Compound, Symmetry, System, Theory, Remark, "Relative energy per cell of 4 atoms (reference spin state: largest moment 1.32 μB, sum of moments 0.76 μB) [eV]"
hexagonal tungsten carbide, "P-6m2, #187", "freestanding NW (wire axis ∥ [0001], D = 0.43 nm), 4 atoms per repeat, as W2C2, in a competing spin state with moments of up to 1.41 μB that sum to 0.85 μB", RPBE on rescaled r²SCAN geometries, partly reconstructed from the ideal cut; a lower magnetic state may have been missed, 0.003